Calculated properties

[HSE06 on r²SCAN geometries] amorphous InGaZnO4 generated with a cooling rate of 3 K/ps, O atom (bonded to 2 Ga and 2 Zn at 1.89 to 2.13 Å), undefected host, quenched structure no. 3 (remark: such values missed their lab check; a learned potential made the glass): ¹⁷O quadrupolar coupling constant C_Q = 2.53 MHz